First-principles data

CH$_{3}$C(CH$_{2}$)NCCHN adsorbed on the Co/Si-terminated CoSi$_{2}$(110) surface by rev-vdW-DF2 -> net adsorbate charge (Bader partitioning of the electron density) -2.34 e, ΔWF on adsorption, 1.21 nm² per adsorbate -0.49 eV, highest harmonic vibrational frequency of the adsorbate 3054 cm⁻¹
amorphous In-Ga-Zn-O (In:Ga:Zn = 2:1:3), O atom (bonded to 1 In and 3 Zn; 3.15 Å from the defect) at an O vacancy holding one H (charge -1; as H on metal; the missing O was bonded to 2 In and 2 Zn; nearest metals Zn at 1.8 Å, Zn at 1.9 Å, In at 2.4 Å, In at 3.1 Å and Zn at 3.5 Å) by r2SCAN meta-GGA (remark: such values missed their lab check; a learned potential made the glass; the structure isn't a minimum in HSE06; it may ionize in a larger cell; metals trap two of the electrons, and in HSE06 such forms are almost never as stable as charge +1) -> nuclear quadrupole coupling constant C_Q of ¹⁷O -2.06 MHz, asymmetry η$_{Q}$ of the quadrupole coupling tensor 0.74